According to PBEsol, Al4 Ga1 La3 O12 [Cm] (remark: doubtful: the cell and its end members may not have kept one structure) has a ΔE_mix vs. P21/m LaAlO₃ and P21/m GaAlO₃ of 39.17 meV atom⁻¹.